Calculated properties

[rev-vdW-DF2] Hf2SnS5Se in P3m1, +1.5% biaxial strain in the (0001) plane: hole mass (harmonic mean over directions) = 0.320 m_e, energy relative to the unstrained cell = 4.621 meV/atom, mean in-plane stress, positive in tension = 2.208 GPa